Calculated properties

wurtzite AlN with 8.33% Gd on the cation sublattice, (0001) epitaxial film, biaxial strain of +1%, alloy modelled by one Al$_{44}$Gd$_4$N$_{48}$ SQS, spatially uniform P reversal passing through hexagonal BN-like layers by LDA -> spontaneous polarization (half the charge switched along c) 122.9 μC/cm²